| Compound | Space group | System | Theory | Remark | Result |
|---|---|---|---|---|---|
| KIrS2 | R3m | -1.5% uniaxial strain along [0001] | HSE | without LO-TO splitting | maximum zone-center phonon frequency (no LO-TO splitting) 352 cm⁻¹ |
| RuCeBa<sub>2</sub>O<sub>6</sub> | Fm-3m | - | SevenNet-0 (machine-learned potential) | - | lowest ω<sub>opt</sub>(Γ) (< 0 if imaginary) 37.49 cm⁻¹ |
| NiPtTe<sub>4</sub> | P2/m | - | HSE06+D3(BJ) | without LO-TO splitting | maximum zone-center phonon frequency (no LO-TO splitting) 239 cm⁻¹ |
| PdCo<sub>2</sub>Pt | P4mm | - | GGA-PBEsol | - | magnetic moment per atom 1.03 μ_B/atom |
| PbNaCl<sub>3</sub> | Pm | - | GGA-PBEsol | - | enthalpy of formation -1.42 eV per atom |
| NbTaN<sub>2</sub> | Pmm2 | - | GGA-PBEsol | - | bulk modulus K 350 GPa |
| HgIO$_2$P | P2$_1$/m | - | r²SCAN+D3(BJ) | - | enthalpy of formation -0.97 eV per atom |
| K<sub>2</sub>NaI<sub>3</sub> | C2/m | - | mTASK | - | calculated VBM–CBM gap 8.04 eV |